DFT results

1. Sc₂Sr₂O₅ in #123: r2SCAN meta-GGA median energy of the optical transitions 8.358 eV
2. ordered Cs₀.₅Rb₀.₅IO₃ in #6, at the lattice parameters of CsKI₂O₆: r2SCAN meta-GGA median energy of the optical transitions 8.272 eV
3. CoRb₃H₆ in #225, external pressure of 3 GPa: r2SCAN meta-GGA median energy of the optical transitions 7.639 eV
4. α-V₂O₅: MVS median energy of the optical transitions 6.178 eV
5. Ge2O3H2 in R-3: TM median energy of the optical transitions 9.941 eV
6. Ag₂MgF₈ in #97: r2SCAN meta-GGA median energy of the optical transitions 4.266 eV
7. AgPS₃ in #71: r2SCAN meta-GGA median energy of the optical transitions 6.553 eV
8. Al₅In₂Sb₆As in #160: LAK median energy of the optical transitions 3.833 eV
9. Al₃B₃N₃SbP₂ in #157, biaxially strained by -0.75% in the (0001) plane: r2SCAN meta-GGA median energy of the optical transitions 5.857 eV, energy relative to the unstrained cell 1.893 meV/atom, mean in-plane stress, positive in tension -3.204 GPa
10. Mg2PN3 in Cmc21, -0.75% uniaxial strain along [001]: GGA-PBEsol median energy of the optical transitions 8.826 eV, energy relative to the unstrained cell 0.303 meV/atom, uniaxial stress, positive in tension -1.085 GPa
11. ZnCN₂ in #166: GGA-PBEsol median energy of the optical transitions 6.424 eV
12. Ta₂LuLaN₄O₂ in #42: r2SCAN+rVV10 median energy of the optical transitions 5.110 eV
13. SnGa₂MgN₄ in #42: r2SCANh median energy of the optical transitions 7.957 eV
14. CdHgBeS₃ in #44, at the lattice parameters of BeHgZnS₃: GGA-PBEsol median energy of the optical transitions 5.654 eV
15. PbLaBiZrO6 in R3: mBJ median energy of the optical transitions 7.346 eV
16. AuCuK₂I₆ in #139: r2SCAN meta-GGA median energy of the optical transitions 1.331 eV
17. YbFCl in #129: HSE06+BSE median energy of the optical transitions 10.03 eV
18. chalcopyrite CdGeP2 in I-42d, +0.8% biaxial strain in the (110) plane: HLE17 median energy of the optical transitions 4.183 eV
19. LiICl₂ in #194, external pressure of 2 GPa: TASK median energy of the optical transitions 8.593 eV
20. HfO₃ in #63: TPSS median energy of the optical transitions 9.559 eV
21. YLiO₂ in #129: r2SCAN+D3(BJ) median energy of the optical transitions 9.422 eV
22. SrCuSF in P4/nmm, -3.6% uniaxial strain along [001]: GGA-PBEsol median energy of the optical transitions 5.922 eV, energy relative to the unstrained cell 4.921 meV/atom, uniaxial stress, positive in tension -2.479 GPa
23. CaHF in #129: WC median energy of the optical transitions 8.387 eV
24. thortveitite-type Mg₂P₂O₇: HSE06+BSE median energy of the optical transitions 12.00 eV
25. Sr2GeO4 in I4/mmm: GGA-PBEsol median energy of the optical transitions 9.200 eV
26. Ga2Al4P5As in P3m1, -3% biaxial strain in the (0001) plane: r2SCAN meta-GGA median energy of the optical transitions 5.188 eV, energy relative to the unstrained cell 24.93 meV/atom, mean in-plane stress, positive in tension -6.607 GPa
27. SnInCuSe₄ in #74: r2SCAN meta-GGA median energy of the optical transitions 3.445 eV
28. C40 MoSi₂, uniaxial strain ∥ [11-20]: -1.5%: r2SCAN meta-GGA median energy of the optical transitions 3.399 eV, energy relative to the unstrained cell 3.945 meV/atom, uniaxial stress, positive in tension -6.311 GPa
29. AsF₃ in #40: HLE17 median energy of the optical transitions 10.25 eV
30. AlSCl in #160: HLE17 median energy of the optical transitions 8.982 eV
31. GeH₄ in #19: r2SCAN+rVV10 median energy of the optical transitions 8.730 eV
32. Cu₂MgSiTe₃S in #7: TASK median energy of the optical transitions 5.524 eV